Computed values

(1 0 0)-oriented orthorhombic CaSnO<sub>3</sub> surface
functional: DFT (r2SCAN)
surface energy: 1.49 J/m2

(0 0 1)-oriented CuHg<sub>2</sub>AlS<sub>4</sub> surface (I-4)
functional: DFT (r2SCAN)
remark: may be polar
surface energy: 0.48 J/m2